HSE12s gives Ba2AgZn3Sb4 (space group P-4m2) (remark: doubtful) an electronic density of states near the Fermi level (within about 0.4 eV) of 0.238 states/eV per atom.
r2SCAN predicts that a neutral sulfur self-interstitial in Zn7S5Te2 (space group Cm) (supercell size: 28 atoms, reference: pure elements) has a ΔEf of 1.86 eV.